Indium-site selenium in thortveitite-type In₂Si₂O₇ (site fraction 1/6) was studied in HSE06, where its theoretical E_LUMO − E_HOMO equals 2.120 eV, its total spin moment ms of the cell equals 1 μB and its maximum spin magnetic moment on a single atom equals 0.372 μB.